Task: estimate the DFT-LDA result for W2V2S5Te3 (P3m1).
Answer: electronic density of states near the Fermi level (within about 0.4 eV) 0.452 states/eV per atom, spin polarization near the Fermi level -8.28 % and largest single-site spin moment (m_max) 0.470 Bohr magnetons

Q: What does hybrid DFT (HSE06) give for the Ba2Pt6GeAs (11-20) surface (R-3m) (6.7 Å film)?
A: The vacuum work function is 4.34 eV.

Q: What does HSEsol give for Se_B in tantalum boride (Ta3B2) (P4/mbm) (1 in 12)?
A: The electronic density of states near the Fermi level (within about 0.4 eV) is 0.199 states/eV per atom.

Task: estimate the r²SCAN+D3(BJ) result for a 2D sheet of zirconium titanium tin telluride (Zr2TiSnTe8) (P2/m) (1 layer).
Answer: calculated band gap 0.00 eV

Q: What does DFT (r2SCAN) give for the (010) surface of Ca-Rh-Bi compound CaRhBi (Pnma) (7.0 Å film)?
A: The surface formation energy is 0.93 J m-2.

Q: What does DFT (PBEsol) give for neutral V_Hf in tin hafnium molybdenum sulfide (SnHf2MoS8) (C2/m) (24-atom cell, from the pure elements)?
A: The defect formation energy is 7.15 eV.

Q: What does WC give for Fe substituting for Co (next to 4 Co and 8 Pt) in Co5Pt3Pd2 (P4/mmm) (20% Fe)?
A: The electronic density of states near the Fermi level (within about 0.4 eV) is 1.129 states/eV per atom, the spin polarization near the Fermi level is -60.32 %, the total spin moment ms of the cell is 12.05 Bohr magnetons and the largest single-site spin moment (m_max) is 2.847 Bohr magnetons.

Q: What does PBEsol+DMFT give for neutral V_Se in silver manganese selenide (AgMnSe2) (P-3m1) (36-atom cell)?
A: The largest screened d-shell local moment in the paramagnetic phase is 4.208 Bohr magnetons and the largest instantaneous d-shell magnetic moment is 4.289 Bohr magnetons.

Task: estimate the r²SCAN+SOC result for VW2GeSi5 (I4mm).
Answer: electronic density of states near the Fermi level (within about 0.4 eV) 0.246 states/eV per atom

Q: What does DFT (r2SCAN) give for Zn_Si in La2Ni2GeSi (P4mm) (1 in 4)?
A: The a-axis length is 4.225 Å, the unit-cell edge length c is 6.964 Å, the mean distance between the dopant and its 4 nearest neighbours is 2.535 Å and the atomic volume change ΔΩ/Ω0 is 0.851 %.

Task: estimate the hybrid DFT (HSE06) result for CrTe3Se8 (P-3m1).
Answer: calculated band gap 0.00 eV

Q: What does DFT (r2SCAN) give for Cd5SSe3Te (R3m)?
A: The enthalpy of formation is -0.72 eV/atom.